α-cristobalite SiO2(101) surface with 2.4 trimethylsiloxy groups/nm² and 2.4 OH/nm², etch step (*O)Si(CH3)3 + HF(g) + NH3(g) → *OH + NH3(g) + SiF(CH3)3(g) (HF breaking the last Si-O back bond, with NH3 as the proton's relay), 1.63 nm² cell; transition-state theory on ωB97M-V//r2SCAN+rVV10 (remark: r2SCAN+rVV10 missed its lab check on barriers); log10 of the rate constant of crossing the barrier in s⁻¹ (from the adsorbed state, 25 °C): -6.7; log10 of the rate constant of crossing the barrier in s⁻¹ (from the adsorbed state, 250 °C): 1.5; log10 of the rate constant of crossing the barrier in s⁻¹ (from the adsorbed state, 600 °C): 5.9